InF3(01-12) facet, reaction In* + PEt3(g) → In(PEt3)* at a top In atom (originally bonded to 6 F), cell area 1.17 nm²; ωB97M-V//r2SCAN+rVV10 (remark: not checked against measurements); ΔE_rxn for the ligand-uptake step -1.59 eV